DFT results

[r2SCAN+SOC] Cs2TeAt6 [Fm-3m]: spin splitting of the valence band = 0.00 meV, spin-splitting coefficient αVB = 0.00 eV Å, spin-splitting energy ΔE (CB) = 0.00 meV, spin-splitting parameter α of the conduction band = 0.00 eV Å
[DFT (r2SCAN)] Pt3Zn10 [Cm]: calculated bandgap energy = 0.0 eV